First-principles data

Crystal & Case & Functional & Remark & Result \\
\hline
bare Cu(111) & reaction RuO4 → RuO4* (between the inhibitors) at a full inhibitor layer of butyltrihydroxysilane (bound by Si(nBu)(OH)3 → SiC4H11O3* + ½ H2; 5.4 per nm²), less one molecule per cell,, 1.48 nm² cell, gas at 10 Pa & transition-state theory on rev-vdW-DF2//r²SCAN+rVV10 & not checked against measurements; from a constrained structure, not a true saddle; the inhibitors move aside, over an unknown barrier; the reference layer relaxed to a lower form; the top may be a constrained point on the way into the layer; with estimated vibrations & Arrhenius Ea of the reaction from the adsorbed state at 250 °C 0.85 eV; common logarithm of the forward reaction rate coefficient (per second, from the adsorbed state) at 250 °C 3.7; log10 of the rate constant of the reverse reaction in s⁻¹ at 250 °C 1.7; lg of the reactive collision probability at the surface at 250 °C -6.8 \\
monoclinic HfO2(-111) hydroxylated to 2.3 OH/nm² at terminal sites and 2.3 OH/nm² at bridging sites & full inhibitor layer of aniline (bound by aniline + OH* → C6H6N* + H2O), 4.6 molecules per nm² in a 1.31 nm² surface cell & ωB97M-V//r²SCAN+rVV10 & r2SCAN+rVV10 missed its lab check on layers' densities and losses; the full layer is unfavourable at 200 °C and 100 Pa & mean energy of reaction per molecule 0.12 eV \\
bare ruthenium(0001) & reaction Ru(acac)2(CO)2 → Ru(acac)2(CO)* + CO* (Ru(acac)2(CO)2 = bis(acetylacetonato)dicarbonylruthenium) at a full inhibitor layer of acetylacetone (enol) (bound by Hacac → C5H7O2* + ½ H2; 2.5 per nm²), less one molecule per cell,, in-plane cell area 1.57 nm² & rev-vdW-DF2//r²SCAN+rVV10 & not checked against measurements & ETS relative to the separated reactants -0.92 eV; activation energy from the adsorbed state 0.38 eV; TS energy on the inhibited surface relative to that on the uninhibited surface, each at its best site 2.08 eV; ΔE_rxn (separated reactants → adsorbed products) -1.05 eV \\
clean (100)-oriented TiN surface & reaction W(CO)6 → W(CO)5* + CO* at a full inhibitor layer of aniline (bound by aniline → C6H6N* + ½ H2; 4.5 per nm²), in-plane cell area 1.78 nm² & r²SCAN+rVV10 & an unconfirmed saddle & dTS(W–C), reacting atoms 3.17 angstrom; dTS(C–Ti), reacting atoms 4.84 angstrom \\
methylated amorphous SiO2 (a model of SiOCH), with 2.8 Si-CH3 and 1.4 OH per nm² & reaction O-H* + Mn(iPr-amd)2 → O-Mn(iPr-amd)* + HiPr-amd (Mn(iPr-amd)2 = bis(N,N'-diisopropylacetamidinato)manganese), 1.45 nm² cell, gas at 10 Pa & transition-state theory on optB88-vdW//r²SCAN+rVV10 & not checked against measurements; an upper limit; one patch of a glass that a learned potential made; the slab may have a lower form & Arrhenius desorption energy E_des of the gaseous product, T = 250 °C 1.69 eV; decadic logarithm of the rate constant for release of the gaseous product from the surface in s⁻¹ at 250 °C 3.5 \\
bare W(110) & TaCl5 adsorbed on a full inhibitor layer of aniline (bound by aniline → C6H6N* + ½ H2; 2.7 per nm²), 1.48 nm² cell & r²SCAN+rVV10 & - & minimum interatomic distance between Cl of the adsorbed molecule and H of the inhibitor layer 2.25 angstrom; minimum interatomic distance between Ta of the adsorbed molecule and C of the inhibitor layer 2.38 angstrom; vertical position of the precursor's Ta atom relative to the topmost non-hydrogen atom of the unperturbed layer, positive above -0.1 angstrom; net charge of the adsorbed molecule by Bader charge analysis -0.38 e \\